DFT results

Q: What does DFT (r2SCAN) give for AlN (hexagonal, P63mc) with 6.25% Te occupancy on the N site (3.0×10²¹ cm⁻³) (periodic neutral impurities, r2SCAN lattice of the undoped host, spin-orbit coupling neglected) (remark: not checked against measurements; the structure may be peculiar to so small a cell)?
A: The VBM shift upon doping, with host-core alignment is 0.456 eV, the remaining spectral weight at the top of the valence band is 58 %, the atom-projected weight of Te at the valence band edge EV is 30 % and the valence-band-edge spin splitting ΔEv (minority − majority) is 0.019 eV.

Q: What does TASK on r2SCAN geometries give for cubic BN (F-43m) with Ge on 3.12% of the N sites (2.7×10²¹ cm⁻³) (periodic array of neutral dopants, at the undoped r2SCAN lattice, site symmetry 3m, no spin-orbit coupling) (remark: not checked against measurements; another form is close in energy, and other methods may prefer it)?
A: The VBM shift upon doping, with host-core alignment is -0.409 eV, the remaining spectral weight at the top of the valence band is 72 %, the atom-projected weight of Ge at the valence band edge EV is 3.4 %, the valence-band-edge spin splitting ΔEv (minority − majority) is 0.062 eV, the change in CBM energy due to doping, with the host atom cores as reference is 0.024 eV and the spectral weight retained by the conduction band edge is 95 %.

Task: estimate the DFT (r2SCAN) result for GaAlAs2 (P-4m2) with O on 1.56% of the As sites (3.4×10²⁰ cm⁻³) (ordered alloy, periodic array of neutral dopants, at the undoped r2SCAN lattice, site symmetry mm2, no spin-orbit coupling) (remark: not checked against measurements; another form is close in energy, and other methods may prefer it).
Answer: VBM shift upon doping, with host-core alignment -0.031 eV, remaining spectral weight at the top of the valence band 94 %, atom-projected weight of O at the valence band edge EV 0.4 %, valence-band-edge spin splitting ΔEv (minority − majority) 0.005 eV, change in CBM energy due to doping, with the host atom cores as reference 0.033 eV and spectral weight retained by the conduction band edge 67 %

Task: estimate the DFT (r2SCAN) result for ZnSe (space group F-43m) doped with 3.4×10²⁰ cm⁻³ Li occupying 1.56% of the Zn sublattice (periodic neutral impurities, r2SCAN lattice of the undoped host, spin-orbit coupling neglected) (remark: not checked against measurements).
Answer: VBM shift upon doping, with host-core alignment 0.033 eV, remaining spectral weight at the top of the valence band 97 %, atom-projected weight of Li at the valence band edge EV 0.3 %, change in CBM energy due to doping, with the host atom cores as reference 0.052 eV, spectral weight retained by the conduction band edge 98 % and percentage contribution of lithium to the conduction band minimum (CBM) 0.1 %